When the band of the Si-H stretch of SiH bonded to three Si (one mode per cell) at the reacting site after the step Si-H* + HfCp(NMe2)3 → Si-Hf(C5H5)(NMe2)2* + HNMe2 on H-terminated Si(100)-(2×1) (one H per dimer atom) (1.2 nm² supercell) is calculated with r2SCAN+rVV10 (remark: the product may have lower forms), the wave number (harmonic) is 2136 cm⁻¹, the Morse-estimated fundamental ν01 is 2055 cm⁻¹ and the vibrational wavenumber in the harmonic approximation with hydrogen exchanged for deuterium is 1536 cm⁻¹. We ran HSE06 at r2SCAN's lattice on Ga on Al's site next to interstitial H in α-Al2O3 (space group R-3c) (charge -1, C3 symmetry, local vibrational mode: the 2nd highest of 2, a bend or wag of H across its bonds to Ga and Al, 2-fold degenerate) and found that its wave number within the harmonic approximation is 1297 cm⁻¹. When the band of the twist of CH2 bonded to C and Si (mixed with the rock of CH3 bonded to C; the higher in wavenumber of 2 such; one mode per cell) at the reacting site after the step O-H* + Si(nPr)(OMe)3 → O-Si(nPr)(OMe)2* + MeOH on amorphous SiO2 with 4.1 OH per nm² (1.5 nm² cell) is calculated with rev-vdW-DF2 (remark: such values missed their lab check in r2SCAN+rVV10; one small patch, and a learned potential made the glass; the product may have lower forms), the wave number (harmonic) is 1198 cm⁻¹. When the band of the antisymmetric Si-H stretch of SiH3 bonded to N (one mode per cell) at the reacting site after the step N-H* + SiH3(NiPr2) → N-SiH3* + HNiPr2 on β-phase Si3N4 (0001) surface with areal densities of 6.0 NH2/nm² and 6.0 NH/nm² (1.5 nm² supercell) is calculated with DFT-PBEsol (remark: such values missed their lab check in r2SCAN+rVV10; the product may have lower forms), the wave number (harmonic) is 2091 cm⁻¹. When the band of the Si-H stretch of SiH bonded to two Ge and Si (one mode per cell) at the reacting site after the step SiH4(g) → SiH3* + H* (at the two atoms of one dimer (bare Si and bare Si)) on clean Si0.25Ge0.75(001)-2×1 (2.5 nm² supercell) is calculated with DFT-PBEsol (remark: the product may have lower forms), the wave number (harmonic) is 2082 cm⁻¹. We ran RPBE at r2SCAN's lattice on As on Si's site next to interstitial H in 4H-SiC (space group P63mc) (4H polytype, charge 0, Cs symmetry, local vibrational mode: the 2nd highest of 3) and found that its wave number within the harmonic approximation is 1432 cm⁻¹. We ran DFT-r2SCAN on a substitutional P impurity in diamond-cubic Ge (at the measured lattice, charge +1, Td symmetry, local vibrational mode: the only one, 3-fold degenerate) and found that its wave number within the harmonic approximation is 337 cm⁻¹ and its vibrational wavenumber in the harmonic approximation using a cell with 64 sites and a single k point is 336 cm⁻¹. When the band of the bend of GeH bonded to Ge and two Si (2 modes per cell) at the reacting site before the step Si-H* + HfCl4 → Si-HfCl3* + HCl on Si0.5Ge0.5(100)-(2×1):H (one H bonded to each dimer atom) (1.2 nm² supercell) is calculated with DFT-PBEsol (remark: one random arrangement of the alloy), the intensity-weighted mean harmonic frequency is 537 cm⁻¹. We ran RPBE at r2SCAN's lattice on Si on Hf's site next to Sn on Hf's site in monoclinic HfO2 (space group P21/c) (charge -2, C1 symmetry, local vibrational mode: the 3rd highest of 3) (remark: its lab check passed, but had no case like this; the structure may be metastable in r2SCAN; may lie within the host's longitudinal optical band) and found that its wave number within the harmonic approximation is 820 cm⁻¹. When N on the Ga site in wurtzite GaN (charge +1, C3v symmetry, local vibrational mode: the 2nd highest of 5, mainly a stretch of N-N, degenerate, in a phonon gap) is calculated with RPBE at r2SCAN's lattice (remark: its lab check passed, but had no case like this), the wave number within the harmonic approximation is 517 cm⁻¹.